DFT results

harmonic transition-state theory on optB88-vdW//rev-vdW-DF2 predicts that the reaction Rh(hfac)(CO)2* → Rh(CF3C(O)CC(CF3)O)(CO)2* + H* on Rh(211) precovered with 5.6 O per nm² (1.78 nm² cell, hfac: hexafluoroacetylacetonate) (remark: the same calculation in rev-vdW-DF2 missed its lab check on clean surfaces' barriers; may be too fast, as any rise to the separated fragments isn't counted) has a log10 k_fwd (s⁻¹) at 200 °C of -1.4, a log10 k_fwd (s⁻¹) at 300 °C of 1.1, a log10 k_fwd (s⁻¹) at 400 °C of 2.9 and a log10 of the reactive sticking probability at 300 °C, assuming no blocking by the layer of 0.0.
harmonic transition-state theory on RPBE//rev-vdW-DF2 gives the surface reaction Hf(NH3)F_ads → Hf(NH2)F_ads + H_ads on HfN(100), Hf/N termination (remark: the barrier may be too low, as DFT didn't follow the whole path) a log10 k_fwd (s⁻¹) at 200 °C of 11.8, a log10 k_fwd (s⁻¹) at 300 °C of 11.9, a log10 k_fwd (s⁻¹) at 400 °C of 12.0 and a log₁₀(k_−1/s⁻¹), reverse step, per site with θ = 1 for each reacting adsorbate, T = 300 °C of -2.9.
harmonic transition-state theory on optB88-vdW//rev-vdW-DF2 gives Mo–ring bond cleavage in adsorbed Mo(cyclo[C(CHCH3)CHCHCHCHCH]) on Mo(110), giving Mo* and cyclo[C(CHCH3)CHCHCHCHCH]* (remark: the same calculation in rev-vdW-DF2 missed its lab check on barriers; an adsorbate's ring lies on the surface, and has nearly left its metal; close to its periodic image, so may depend on the cell's size) a log10 k_fwd (s⁻¹) at 200 °C of 8.0, a log10 k_fwd (s⁻¹) at 300 °C of 8.9 and a log10 k_fwd (s⁻¹) at 400 °C of 9.6.
harmonic transition-state theory on rev-vdW-DF2 gives the reaction Co(CO)2(NO)* → Co(CO)2* + NO* on Co(0001) (remark: this method missed its lab check on barriers; a ligand is bound by another atom than usual) a log10 k_fwd (s⁻¹) at 200 °C of 12.1, a log10 k_fwd (s⁻¹) at 300 °C of 12.2 and a log10 k_fwd (s⁻¹) at 400 °C of 12.3.
harmonic transition-state theory on r2SCAN+rVV10//rev-vdW-DF2 predicts that the SiH2I2* → SiH2I* + I* step on Ni-terminated δ-Ni2Si(100), indexed with b < a < c, at an Cl precoverage of 5.7 nm⁻² (surface cell area 1.05 nm²) (remark: the same calculation in rev-vdW-DF2 missed its lab check on clean surfaces' barriers; an adsorbed state may be short-lived; it may split as it lands) has a log10 k_fwd (s⁻¹) at 200 °C of 10.2, a log10 k_fwd (s⁻¹) at 300 °C of 10.5 and a log10 k_fwd (s⁻¹) at 400 °C of 10.8.
harmonic transition-state theory on r2SCAN+rVV10//rev-vdW-DF2 gives the reaction NbCp2* + H* → Nb(Cp)* + CpH* on Si-terminated NbSi2(10-12) (remark: the same calculation in rev-vdW-DF2 missed its lab check on barriers; an adsorbate's ring lies on the surface, and has nearly left its metal; a lower path, on which other bonds change too, may exist; the barrier may be far too high, as the path may not begin at the reactant's lowest pose; the path's real top is probably higher; only an estimate, as no saddle converged) a log10 of the forward rate constant in site⁻¹ s⁻¹ at 200 °C and unit coverages of -5.9, a log10 of the forward rate constant in site⁻¹ s⁻¹ at 300 °C and unit coverages of -2.5 and a log10 of the forward rate constant in site⁻¹ s⁻¹ at 400 °C and unit coverages of -0.1.
harmonic transition-state theory on rev-vdW-DF2 predicts that HCOOH* decomposition to COOH* and H* on the (111) face of iridium carrying 1.9 acetylacetonate groups per square nanometer (1.61 nm² cell, acac: acetylacetonate) (remark: this method missed its lab check on clean surfaces' barriers) has a log10 k_fwd (s⁻¹) at 200 °C of 7.2, a log10 k_fwd (s⁻¹) at 300 °C of 7.9, a log10 k_fwd (s⁻¹) at 400 °C of 8.4 and a log₁₀(k_−1/s⁻¹), reverse step, per site with θ = 1 for each reacting adsorbate, T = 300 °C of 0.4.
harmonic transition-state theory on RPBE//rev-vdW-DF2 gives the reaction acac* → CH3C(O)CHC(CH2)O* + H* on Al-terminated NiAl(100) (acac: acetylacetonate) a log10 k_fwd (s⁻¹) at 200 °C of 6.5, a log10 k_fwd (s⁻¹) at 300 °C of 7.6, a log10 k_fwd (s⁻¹) at 400 °C of 8.4 and a log₁₀(k_−1/s⁻¹), reverse step, per site with θ = 1 for each reacting adsorbate, T = 300 °C of 0.1.
harmonic transition-state theory on RPBE//rev-vdW-DF2 predicts that the reaction chd* → cyclo[CH2CHCHCHCHCH]* + H* on Ru(0001) precovered with 4.9 C2H5 per nm² (1.02 nm² cell, chd: 1,3-cyclohexadiene) (remark: the layer has a lower arrangement that the search missed; the layer rearranges into a higher form than its reference, and a lower one may exist; the search may have missed a lower arrangement of the layer; may be too fast, as any rise to the separated fragments isn't counted; the reactant is unbound in this method, so this means little) has a log10 k_fwd (s⁻¹) at 200 °C of 10.5, a log10 k_fwd (s⁻¹) at 300 °C of 11.0 and a log10 k_fwd (s⁻¹) at 400 °C of 11.3.
harmonic transition-state theory on r2SCAN+rVV10//rev-vdW-DF2 predicts that acac* + N2H4* → Hacac* + NH2NH* on Pt(111) (Hacac: acetylacetone (enol), acac: acetylacetonate) (remark: the same calculation in rev-vdW-DF2 missed its lab check on barriers; a lower minimum lies just before the saddle) has a log10 of the forward rate constant in site⁻¹ s⁻¹ at 200 °C and unit coverages of 11.2, a log10 of the forward rate constant in site⁻¹ s⁻¹ at 300 °C and unit coverages of 11.3 and a log10 of the forward rate constant in site⁻¹ s⁻¹ at 400 °C and unit coverages of 11.3.
harmonic transition-state theory on rev-vdW-DF2 predicts that H loss from Si3H8* to give SiH3SiHSiH3* and H* on the Si-terminated (112) facet of tetragonal-phase MoSi2 already carrying 5.6 I adatoms per nm² (surface cell area 1.24 nm²) (remark: this method missed its lab check on clean surfaces' barriers; the surface itself rearranges; the barrier may be far too high, as the path may not begin at the reactant's lowest pose; the layer rearranges into a higher form than its reference, and a lower one may exist; the search may have missed a lower arrangement of the layer) has a log10 k_fwd (s⁻¹) at 200 °C of -0.4, a log10 k_fwd (s⁻¹) at 300 °C of 1.8 and a log10 k_fwd (s⁻¹) at 400 °C of 3.3.
harmonic transition-state theory on optB88-vdW//rev-vdW-DF2 predicts that the reaction Al(CH3CH(CH2)CH3)(Cp)* → Al(Cp)* + CH3CH(CH2)CH3* on Al-terminated D023-ZrAl3(110) (remark: the same calculation in rev-vdW-DF2 missed its lab check on barriers; no saddle, as the path falls straight to the products) has a log10 k_fwd (s⁻¹) at 200 °C of 12.0, a log10 k_fwd (s⁻¹) at 300 °C of 12.1, a log10 k_fwd (s⁻¹) at 400 °C of 12.2 and a log₁₀(k_−1/s⁻¹), reverse step, per site with θ = 1 for each reacting adsorbate, T = 300 °C of 10.9.
harmonic transition-state theory on rev-vdW-DF2 predicts that the reaction Cu(CH3C(O)CHC(CH2)O)(acac)* → Cu(acac)* + CH3C(O)CHC(CH2)O* on Al/Cu-terminated θ-CuAl2(101) (acac: acetylacetonate) (remark: this method missed its lab check on barriers; the saddle has no imaginary mode on a rigid slab; further bonds break past the saddle) has a log10 k_fwd (s⁻¹) at 200 °C of 12.3, a log10 k_fwd (s⁻¹) at 300 °C of 12.4, a log10 k_fwd (s⁻¹) at 400 °C of 12.4 and a log₁₀(k_−1/s⁻¹), reverse step, per site with θ = 1 for each reacting adsorbate, T = 300 °C of 7.6.
harmonic transition-state theory on rev-vdW-DF2 predicts that the reaction TiBr4* + Al* → TiBr3* + AlBr* on Al-terminated γ-TiAl(110) precovered with 17.5 Al per nm² (surface cell area 1.37 nm²) (remark: this method missed its lab check on clean surfaces' barriers; may be too fast, as any rise to the separated fragments isn't counted) has a log10 of the forward rate constant in site⁻¹ s⁻¹ at 200 °C and unit coverages of 8.7, a log10 of the forward rate constant in site⁻¹ s⁻¹ at 300 °C and unit coverages of 9.5 and a log10 of the forward rate constant in site⁻¹ s⁻¹ at 400 °C and unit coverages of 10.0.
harmonic transition-state theory on rev-vdW-DF2 predicts that Ta(CH3)3(NH)Cl2* → Ta(CH3)2(NH)Cl2* + CH3* on TaN(10-11) (ε phase, N-term.) (remark: this method missed its lab check on barriers) has a log10 k_fwd (s⁻¹) at 200 °C of 11.4, a log10 k_fwd (s⁻¹) at 300 °C of 11.5, a log10 k_fwd (s⁻¹) at 400 °C of 11.7 and a log₁₀(k_−1/s⁻¹), reverse step, per site with θ = 1 for each reacting adsorbate, T = 300 °C of -5.0.
harmonic transition-state theory on r2SCAN+rVV10//rev-vdW-DF2 predicts that the dissociation of adsorbed Al(CH3CH(CH2)CH3)3I into adsorbed Al(CH3CH(CH2)CH3)3 and adsorbed I on Al/Cu-terminated η2-CuAl(001), indexed with b < c < a (remark: the same calculation in rev-vdW-DF2 missed its lab check on barriers) has a log10 k_fwd (s⁻¹) at 200 °C of 9.3, a log10 k_fwd (s⁻¹) at 300 °C of 10.0 and a log10 k_fwd (s⁻¹) at 400 °C of 10.4.